DFT results

Task: estimate the optB88-vdW//r²SCAN+rVV10 result for (dimethylamino)trimethylsilane adsorbed on (2×2)-O/Ru(0001) with 1/4 ML of O at hcp sites (1.01 nm² periodic slab model) (remark: not checked against measurements).
Answer: molecular ΔE_ads (negative for binding) -1.03 eV

Task: estimate the rev-vdW-DF2//r²SCAN+rVV10 result for (cyclopentadienyl)tris(dimethylamido)hafnium adsorbed on a full inhibitor layer of butyltrihydroxysilane (bound by Si(nBu)(OH)3 + H* → SiC4H11O2* + H2O; 2.8 per nm²), less one molecule per cell, on a-SiO2 (4.1 OH/nm²) (1.45 nm² periodic slab model) (remark: not checked against measurements; a better pose may have been missed; one patch of a glass that a learned potential made; the slab has a lower form).
Answer: molecular ΔE_ads (negative for binding) -0.72 eV

Q: What does rev-vdW-DF2//r²SCAN+rVV10 give for MoF6 adsorbed on a full inhibitor layer of bis(dimethylamino)dimethylsilane (bound by SiMe2(NMe2)2 → SiC4H12N* + C2H6N*; 1.3 per nm²), less one molecule per cell, on W(110) (clean surface) (1.48 nm² periodic slab model) (remark: not checked against measurements)?
A: The molecular ΔE_ads (negative for binding) is -3.08 eV.

Task: estimate the optB88-vdW//r²SCAN+rVV10 result for bis(ethylcyclopentadienyl)ruthenium adsorbed on a full inhibitor layer of bis(dimethylamino)dimethylsilane (bound by SiMe2(NMe2)2 + H* → SiC4H12N* + C2H7N; 2.0 per nm²), less one molecule per cell, on OH- and NH-terminated β-Si3N4(0001) (6.0 OH/nm², 6.0 NH/nm²) (1.50 nm² periodic slab model) (remark: not checked against measurements; the slab has a lower form).
Answer: molecular ΔE_ads (negative for binding) -1.42 eV